At the RPBE//r2SCAN+rVV10 level, initially bare GaN(10-10), after replacing 2 N by 3 O at 1.0 places per nm² (0.99 nm² cell) shows a shift of the vacuum level from the unmodified surface (against the potential deep in the slab) of 0.48 eV. At the rev-vdW-DF2//r2SCAN+rVV10 level, initially bare 4H-SiC(11-20), after adsorbing 0.9 S per nm² (1.07 nm² cell) (remark: r2SCAN+rVV10 missed its lab check on level shifts) shows a shift of the vacuum level from the unmodified surface (against the potential deep in the slab) of 0.03 eV.